Simulation summary

According to rev-vdW-DF2//r²SCAN+rVV10, MoO$_{2}$Cl$_{2}$ adsorption on fluorinated monoclinic HfO$_{2}$(001), bridging F coverage 7.6 nm⁻² (intact molecule, surface coverage 0.95 nm^-2) (remark: not checked against measurements; partly dissociated, with a bond stretched by over 18%; one of several forms of this termination; the surface is metastable, as it has a lower form) has an adsorption energy (negative if bound) of -1.77 eV.
At the ωB97M-V//r²SCAN+rVV10 level, HF on a Si(100)-(2×1) slab whose dimers each hold one OH and one H, with all OH on the same side of the row (intact molecule, surface coverage 0.85 nm^-2) (remark: not checked against measurements) shows an adsorption energy (negative if bound) of -0.66 eV.
According to RPBE-D3//r²SCAN+rVV10, pyridine adsorbed on bare amorphous InGaZnO4 (intact molecule, surface coverage 0.86 nm^-2) (remark: not checked against measurements; one small patch, and a learned potential made the glass) has an adsorption energy (negative if bound) of -1.69 eV.
According to rev-vdW-DF2, N$_{2}$H$_{4}$ on F/Mo(110) at an F precoverage of 7.1 atoms/nm² (in-plane cell area 1.12 nm²) (remark: this method missed its lab check on clean surfaces; the layer rearranges into a higher form than its reference, and a lower one may exist) has an adsorption energy E$_{ads}$ (negative = bound) of -1.83 eV and an adsorption energy relative to that on the clean surface (positive = destabilized) of -0.10 eV.
At the RPBE//rev-vdW-DF2 level, SiHI$_{3}$ on the Ru/Si-terminated CsCl-type RuSi(110) surface (remark: the same calculation in rev-vdW-DF2 missed its lab check) shows an adsorption energy E$_{ads}$ (negative = bound) of 0.25 eV and a formation energy relative to HI(g), SiH$_{4}$(g) and H$_{2}$(g) of -1.56 eV.
At the rev-vdW-DF2//r²SCAN+rVV10 level, NH3 adsorbed on α-quartz SiO2(10-10) with 7.6 vicinal silanols per nm² (coverage 0.76 per nm², intact) (remark: the same calculation in r2SCAN+rVV10 missed its lab check) shows an adsorption energy (negative if bound) of -0.72 eV.
At the rev-vdW-DF2//r²SCAN+rVV10 level, SiH$_{2}$Cl$_{2}$ on hydroxylated wz-ZnO(10-10) (3.0 terminal OH, 3.0 bridging OH, 3.0 H$_{2}$O per nm²) (intact molecule, surface coverage 0.75 nm^-2) (remark: not checked against measurements; at best metastable, as a reacted form is lower in r2SCAN+rVV10) shows an adsorption energy (negative if bound) of -0.81 eV.
According to r²SCAN+rVV10, WCl$_{6}$ on (1×1)-H/Ru(0001), H at fcc sites (intact molecule, surface coverage 0.99 nm^-2) (remark: not checked against measurements) has an adsorption energy (negative if bound) of -0.79 eV.